At the HSE06 + Boltzmann transport with a constant mean free path level, Pd1 Sc1 Sn1 (P-62c) (at the r2SCAN equilibrium geometry) (remark: the same calculation in r2SCAN missed its lab check; a component's sign depends on the scattering that is assumed; so anisotropic that a polycrystal's value can lie far from the mean) shows a normal Hall coefficient at 295 K (low field along a, negative for n-type conduction) of -0.895 ×10⁻¹⁰ m³/C, a low-field ordinary R_H (295 K, H ∥ c) of -1.47 ×10⁻¹⁰ m³/C and a low-field ordinary Hall constant at 295 K, averaged over field directions (positive if hole-like) of -1.09 ×10⁻¹⁰ m³/C. At the PBEsol + Boltzmann transport with a constant mean free path level, L12 LiAu3 (at the r2SCAN equilibrium geometry) (remark: the same calculation in r2SCAN missed its lab check; the mean Hall coefficient's sign depends on the scattering that is assumed) shows an ordinary low-field Hall coefficient R_H at 295 K (negative for electrons) of -0.722 ×10⁻¹⁰ m³/C. At the LAK + Boltzmann transport with a constant relaxation time level, mercury (Hg) (Im-3m) (at the r2SCAN equilibrium geometry) (remark: the same calculation in r2SCAN missed its lab check on Hall coefficients for a constant mean free path; the lattice has imaginary phonons at 295 K in one or more functionals) shows an ordinary low-field Hall coefficient R_H at 295 K (negative for electrons) of -7.08 ×10⁻¹⁰ m³/C. At the HSE06 + Boltzmann transport with a constant relaxation time level, MoAl5 (P6322) (r2SCAN structure) (remark: the same calculation in r2SCAN missed its lab check on Hall coefficients for a constant mean free path; a component's sign depends on the scattering that is assumed) shows a normal Hall coefficient at 295 K (low field along a, negative for n-type conduction) of -3.75 ×10⁻¹⁰ m³/C, a low-field ordinary R_H (295 K, H ∥ c) of -1.68 ×10⁻¹⁰ m³/C and a low-field ordinary Hall constant at 295 K, averaged over field directions (positive if hole-like) of -3.06 ×10⁻¹⁰ m³/C. According to LAK + Boltzmann transport with a constant relaxation time, La2Zn17 (R-3m) (r2SCAN structure) (remark: the same calculation in r2SCAN missed its lab check on Hall coefficients for a constant mean free path) has a normal Hall coefficient at 295 K (low field along a, negative for n-type conduction) of 0.278 ×10⁻¹⁰ m³/C, a low-field ordinary R_H (295 K, H ∥ c) of 4.16 ×10⁻¹⁰ m³/C and a low-field ordinary Hall constant at 295 K, averaged over field directions (positive if hole-like) of 1.57 ×10⁻¹⁰ m³/C. According to PBEsol + Boltzmann transport with a constant mean free path, NbReSi (P-62m) (r2SCAN structure) (remark: the same calculation in r2SCAN missed its lab check; so anisotropic that a polycrystal's value can lie far from the mean) has a normal Hall coefficient at 295 K (low field along a, negative for n-type conduction) of 0.837 ×10⁻¹⁰ m³/C, a low-field ordinary R_H (295 K, H ∥ c) of 0.178 ×10⁻¹⁰ m³/C and a low-field ordinary Hall constant at 295 K, averaged over field directions (positive if hole-like) of 0.617 ×10⁻¹⁰ m³/C. According to LAK + Boltzmann transport with a constant mean free path, SnMo6S8 (R-3) (r2SCAN structure) (remark: the same calculation in r2SCAN missed its lab check; the mean Hall coefficient's sign depends on the scattering that is assumed) has a normal Hall coefficient at 295 K (low field along a, negative for n-type conduction) of 2.29 ×10⁻¹⁰ m³/C, a low-field ordinary R_H (295 K, H ∥ c) of 3.38 ×10⁻¹⁰ m³/C and a low-field ordinary Hall constant at 295 K, averaged over field directions (positive if hole-like) of 2.65 ×10⁻¹⁰ m³/C. At the HSE06 + Boltzmann transport with a constant mean free path level, Cu2 La1 Mg1 (P63/mmc) (at the r2SCAN equilibrium geometry) (remark: the same calculation in r2SCAN missed its lab check; so anisotropic that a polycrystal's value can lie far from the mean) shows a normal Hall coefficient at 295 K (low field along a, negative for n-type conduction) of 2.37 ×10⁻¹⁰ m³/C, a low-field ordinary R_H (295 K, H ∥ c) of -0.670 ×10⁻¹⁰ m³/C and a low-field ordinary Hall constant at 295 K, averaged over field directions (positive if hole-like) of 1.36 ×10⁻¹⁰ m³/C. According to r²SCAN + Boltzmann transport with a constant mean free path, beta′-AgZn (at the r2SCAN equilibrium geometry) (remark: this method missed its lab check; the mean Hall coefficient's sign depends on the scattering that is assumed) has an ordinary low-field Hall coefficient R_H at 295 K (negative for electrons) of 0.490 ×10⁻¹⁰ m³/C. According to PBEsol + Boltzmann transport with a constant mean free path, YAl2Si2 (P-3m1) (r2SCAN structure) (remark: the same calculation in r2SCAN missed its lab check; so anisotropic that a polycrystal's value can lie far from the mean) has a normal Hall coefficient at 295 K (low field along a, negative for n-type conduction) of -7.22 ×10⁻¹⁰ m³/C, a low-field ordinary R_H (295 K, H ∥ c) of -2.05 ×10⁻¹⁰ m³/C and a low-field ordinary Hall constant at 295 K, averaged over field directions (positive if hole-like) of -5.50 ×10⁻¹⁰ m³/C. At the r²SCAN+SOC + Boltzmann transport with a constant mean free path level, Cu1 Lu1 Sb2 (P4/nmm) (at the r2SCAN equilibrium geometry) (remark: the same calculation in r2SCAN missed its lab check; the mean Hall coefficient's sign depends on the scattering that is assumed; so anisotropic that a polycrystal's value can lie far from the mean) shows a normal Hall coefficient at 295 K (low field along a, negative for n-type conduction) of -4.37 ×10⁻¹⁰ m³/C, a low-field ordinary R_H (295 K, H ∥ c) of 2.32 ×10⁻¹⁰ m³/C and a low-field ordinary Hall constant at 295 K, averaged over field directions (positive if hole-like) of -2.14 ×10⁻¹⁰ m³/C. At the r²SCAN+SOC + Boltzmann transport with a constant mean free path level, B1 Ni4 Y1 (P6/mmm) (at the r2SCAN equilibrium geometry) (remark: the same calculation in r2SCAN missed its lab check; a component's sign depends on the scattering that is assumed; so anisotropic that a polycrystal's value can lie far from the mean) shows a normal Hall coefficient at 295 K (low field along a, negative for n-type conduction) of 0.894 ×10⁻¹⁰ m³/C, a low-field ordinary R_H (295 K, H ∥ c) of -0.570 ×10⁻¹⁰ m³/C and a low-field ordinary Hall constant at 295 K, averaged over field directions (positive if hole-like) of 0.406 ×10⁻¹⁰ m³/C. At the LAK + Boltzmann transport with a constant mean free path level, O4 Pd2 Y1 (I41/a) (at the r2SCAN equilibrium geometry) (remark: the same calculation in r2SCAN missed its lab check; the mean Hall coefficient's sign depends on the scattering that is assumed; so anisotropic that a polycrystal's value can lie far from the mean; numerically unsure, as it hardly conducts in one direction) shows a normal Hall coefficient at 295 K (low field along a, negative for n-type conduction) of -0.038 ×10⁻¹⁰ m³/C, a low-field ordinary R_H (295 K, H ∥ c) of 0.021 ×10⁻¹⁰ m³/C and a low-field ordinary Hall constant at 295 K, averaged over field directions (positive if hole-like) of -0.018 ×10⁻¹⁰ m³/C. According to r²SCAN + Boltzmann transport with a constant relaxation time, Ni1 O1 Zr3 (Cmcm) (r2SCAN cell and atomic positions, with b > c > a) (remark: this method missed its lab check on Hall coefficients for a constant mean free path; a component's sign depends on the scattering that is assumed) has a normal Hall coefficient at 295 K (low field along a, negative for n-type conduction) of -1.51 ×10⁻¹⁰ m³/C, a weak-field ordinary Hall coefficient at 295 K with the magnetic field along the b axis of -1.44 ×10⁻¹⁰ m³/C, a low-field ordinary R_H (295 K, H ∥ c) of -0.841 ×10⁻¹⁰ m³/C and a low-field ordinary Hall constant at 295 K, averaged over field directions (positive if hole-like) of -1.27 ×10⁻¹⁰ m³/C. At the LAK + Boltzmann transport with a constant relaxation time level, Ga1 Lu1 Pt1 (Pnma) (r2SCAN-relaxed structure, b < a < c) (remark: the same calculation in r2SCAN missed its lab check on Hall coefficients for a constant mean free path; a component's sign depends on the scattering that is assumed; so anisotropic that a polycrystal's value can lie far from the mean) shows a normal Hall coefficient at 295 K (low field along a, negative for n-type conduction) of 5.14 ×10⁻¹⁰ m³/C, a weak-field ordinary Hall coefficient at 295 K with the magnetic field along the b axis of 1.87 ×10⁻¹⁰ m³/C, a low-field ordinary R_H (295 K, H ∥ c) of 0.759 ×10⁻¹⁰ m³/C and a low-field ordinary Hall constant at 295 K, averaged over field directions (positive if hole-like) of 2.59 ×10⁻¹⁰ m³/C. At the r²SCAN + Boltzmann transport with a constant mean free path level, La10Si8O3 (P6/mmm) (r2SCAN structure) (remark: this method missed its lab check; the bands' parts of the mean Hall coefficient nearly cancel, so unequal scattering could change even its sign) shows a normal Hall coefficient at 295 K (low field along a, negative for n-type conduction) of -1.03 ×10⁻¹⁰ m³/C, a low-field ordinary R_H (295 K, H ∥ c) of -11.3 ×10⁻¹⁰ m³/C and a low-field ordinary Hall constant at 295 K, averaged over field directions (positive if hole-like) of -4.47 ×10⁻¹⁰ m³/C. According to LAK + Boltzmann transport with a constant relaxation time, Al3 Os2 (I4/mmm) (at the r2SCAN equilibrium geometry) (remark: the same calculation in r2SCAN missed its lab check on Hall coefficients for a constant mean free path; so anisotropic that a polycrystal's value can lie far from the mean) has a normal Hall coefficient at 295 K (low field along a, negative for n-type conduction) of 2.39 ×10⁻¹⁰ m³/C, a low-field ordinary R_H (295 K, H ∥ c) of 5.05 ×10⁻¹⁰ m³/C and a low-field ordinary Hall constant at 295 K, averaged over field directions (positive if hole-like) of 3.28 ×10⁻¹⁰ m³/C. At the PBEsol + Boltzmann transport with a constant relaxation time level, Ca1 Ge2 Pd2 (I4/mmm) (at the r2SCAN equilibrium geometry) (remark: the same calculation in r2SCAN missed its lab check on Hall coefficients for a constant mean free path) shows a normal Hall coefficient at 295 K (low field along a, negative for n-type conduction) of 1.68 ×10⁻¹⁰ m³/C, a low-field ordinary R_H (295 K, H ∥ c) of 0.357 ×10⁻¹⁰ m³/C and a low-field ordinary Hall constant at 295 K, averaged over field directions (positive if hole-like) of 1.24 ×10⁻¹⁰ m³/C. At the HSE06 + Boltzmann transport with a constant mean free path level, Ni2 Sn1 Zr2 (P42/mnm) (at the r2SCAN equilibrium geometry) (remark: the same calculation in r2SCAN missed its lab check; the mean Hall coefficient's sign depends on the scattering that is assumed) shows a normal Hall coefficient at 295 K (low field along a, negative for n-type conduction) of -4.62 ×10⁻¹⁰ m³/C, a low-field ordinary R_H (295 K, H ∥ c) of 13.2 ×10⁻¹⁰ m³/C and a low-field ordinary Hall constant at 295 K, averaged over field directions (positive if hole-like) of 1.31 ×10⁻¹⁰ m³/C. At the PBEsol + Boltzmann transport with a constant mean free path level, Cu2 Sb2 Sr1 (P4/nmm) (at the r2SCAN equilibrium geometry) (remark: the same calculation in r2SCAN missed its lab check; so anisotropic that a polycrystal's value can lie far from the mean) shows a normal Hall coefficient at 295 K (low field along a, negative for n-type conduction) of 7.43 ×10⁻¹⁰ m³/C, a low-field ordinary R_H (295 K, H ∥ c) of 2.27 ×10⁻¹⁰ m³/C and a low-field ordinary Hall constant at 295 K, averaged over field directions (positive if hole-like) of 5.71 ×10⁻¹⁰ m³/C. According to LAK + Boltzmann transport with a constant mean free path, TiCu3 (Pmmn) (r2SCAN structure, axes a < c < b) (remark: the same calculation in r2SCAN missed its lab check; the mean Hall coefficient's sign depends on the scattering that is assumed; so anisotropic that a polycrystal's value can lie far from the mean) has a normal Hall coefficient at 295 K (low field along a, negative for n-type conduction) of 0.407 ×10⁻¹⁰ m³/C, a weak-field ordinary Hall coefficient at 295 K with the magnetic field along the b axis of 0.836 ×10⁻¹⁰ m³/C, a low-field ordinary R_H (295 K, H ∥ c) of 1.96 ×10⁻¹⁰ m³/C and a low-field ordinary Hall constant at 295 K, averaged over field directions (positive if hole-like) of 1.07 ×10⁻¹⁰ m³/C. At the PBEsol + Boltzmann transport with a constant relaxation time level, beta-dimolybdenum nitride (at the r2SCAN equilibrium geometry) (remark: the same calculation in r2SCAN missed its lab check on Hall coefficients for a constant mean free path; the lattice has imaginary phonons at 295 K in one or more functionals) shows a normal Hall coefficient at 295 K (low field along a, negative for n-type conduction) of -1.21 ×10⁻¹⁰ m³/C, a low-field ordinary R_H (295 K, H ∥ c) of -0.977 ×10⁻¹⁰ m³/C and a low-field ordinary Hall constant at 295 K, averaged over field directions (positive if hole-like) of -1.13 ×10⁻¹⁰ m³/C. According to HSE06 + Boltzmann transport with a constant mean free path, TaMoN (P4/nmm) (r2SCAN structure) (remark: the same calculation in r2SCAN missed its lab check; the lattice has imaginary phonons at 295 K in one or more functionals; so anisotropic that a polycrystal's value can lie far from the mean) has a normal Hall coefficient at 295 K (low field along a, negative for n-type conduction) of -3.35 ×10⁻¹⁰ m³/C, a low-field ordinary R_H (295 K, H ∥ c) of -1.51 ×10⁻¹⁰ m³/C and a low-field ordinary Hall constant at 295 K, averaged over field directions (positive if hole-like) of -2.74 ×10⁻¹⁰ m³/C. At the PBEsol + Boltzmann transport with a constant mean free path level, Ba1 Sn5 (P6/mmm) (at the r2SCAN equilibrium geometry) (remark: the same calculation in r2SCAN missed its lab check; so anisotropic that a polycrystal's value can lie far from the mean) shows a normal Hall coefficient at 295 K (low field along a, negative for n-type conduction) of 1.13 ×10⁻¹⁰ m³/C, a low-field ordinary R_H (295 K, H ∥ c) of 0.032 ×10⁻¹⁰ m³/C and a low-field ordinary Hall constant at 295 K, averaged over field directions (positive if hole-like) of 0.761 ×10⁻¹⁰ m³/C. According to LAK + Boltzmann transport with a constant relaxation time, Hf6NiSb2 (P-62m) (r2SCAN structure) (remark: the same calculation in r2SCAN missed its lab check on Hall coefficients for a constant mean free path; so anisotropic that a polycrystal's value can lie far from the mean) has a normal Hall coefficient at 295 K (low field along a, negative for n-type conduction) of -2.23 ×10⁻¹⁰ m³/C, a low-field ordinary R_H (295 K, H ∥ c) of 35.4 ×10⁻¹⁰ m³/C and a low-field ordinary Hall constant at 295 K, averaged over field directions (positive if hole-like) of 10.3 ×10⁻¹⁰ m³/C. According to HSE06 + Boltzmann transport with a constant mean free path, LaIrAs (I41md) (r2SCAN structure) (remark: the same calculation in r2SCAN missed its lab check; a component's sign depends on the scattering that is assumed) has a normal Hall coefficient at 295 K (low field along a, negative for n-type conduction) of 3.81 ×10⁻¹⁰ m³/C, a low-field ordinary R_H (295 K, H ∥ c) of 0.630 ×10⁻¹⁰ m³/C and a low-field ordinary Hall constant at 295 K, averaged over field directions (positive if hole-like) of 2.75 ×10⁻¹⁰ m³/C. According to r²SCAN+SOC + Boltzmann transport with a constant relaxation time, Au1 Ga1 Li2 (F-43m) (at the r2SCAN equilibrium geometry) (remark: the same calculation in r2SCAN missed its lab check on Hall coefficients for a constant mean free path) has an ordinary low-field Hall coefficient R_H at 295 K (negative for electrons) of 1.03 ×10⁻¹⁰ m³/C. At the PBEsol + Boltzmann transport with electron-phonon scattering level, Ag2ScAl (Fm-3m) (remark: the same calculation in r2SCAN missed its lab check on Hall coefficients for a constant mean free path) shows an ordinary low-field Hall coefficient R_H at 295 K (negative for electrons) of 0.890 ×10⁻¹⁰ m³/C and a 295 K carrier Hall mobility (phonon scattering only) of 5.0 cm2/V·s. At the RPBE + Boltzmann transport with electron-phonon scattering level, γ-ZrH (P42/mmc) (remark: the same calculation in r2SCAN missed its lab check on Hall coefficients for a constant mean free path; so anisotropic that a polycrystal's value can lie far from the mean) shows a normal Hall coefficient at 295 K (low field along a, negative for n-type conduction) of 0.221 ×10⁻¹⁰ m³/C, a low-field ordinary R_H (295 K, H ∥ c) of 2.40 ×10⁻¹⁰ m³/C, a low-field ordinary Hall constant at 295 K, averaged over field directions (positive if hole-like) of 0.949 ×10⁻¹⁰ m³/C and a phonon-limited μ_H at 295 K (from directional averages) of 3.6 cm2/V·s. According to r²SCAN+SOC + Boltzmann transport with a constant mean free path, Ba1 Bi3 (Pm-3m) (at the r2SCAN equilibrium geometry) (remark: the same calculation in r2SCAN missed its lab check; without dispersion, so weakly bound layers or chains may lie too far apart; the lattice has imaginary phonons at 295 K in one or more functionals) has an ordinary low-field Hall coefficient R_H at 295 K (negative for electrons) of 4.59 ×10⁻¹⁰ m³/C. According to r²SCAN+SOC + Boltzmann transport with a constant relaxation time, dihafnium sulfide (Hf2S) (P63/mmc) (at the r2SCAN equilibrium geometry) (remark: the same calculation in r2SCAN missed its lab check on Hall coefficients for a constant mean free path) has a normal Hall coefficient at 295 K (low field along a, negative for n-type conduction) of -15.1 ×10⁻¹⁰ m³/C, a low-field ordinary R_H (295 K, H ∥ c) of 1.17 ×10⁻¹⁰ m³/C and a low-field ordinary Hall constant at 295 K, averaged over field directions (positive if hole-like) of -9.70 ×10⁻¹⁰ m³/C. According to r²SCAN + Boltzmann transport with a constant mean free path, SrIrIn2 (Cmcm) (r2SCAN structure, axes a < c < b) (remark: this method missed its lab check; the mean Hall coefficient's sign depends on the scattering that is assumed; the bands' parts of the mean Hall coefficient nearly cancel, so unequal scattering could change even its sign; so anisotropic that a polycrystal's value can lie far from the mean) has a normal Hall coefficient at 295 K (low field along a, negative for n-type conduction) of -5.61 ×10⁻¹⁰ m³/C, a weak-field ordinary Hall coefficient at 295 K with the magnetic field along the b axis of 0.722 ×10⁻¹⁰ m³/C, a low-field ordinary R_H (295 K, H ∥ c) of 2.31 ×10⁻¹⁰ m³/C and a low-field ordinary Hall constant at 295 K, averaged over field directions (positive if hole-like) of -0.857 ×10⁻¹⁰ m³/C.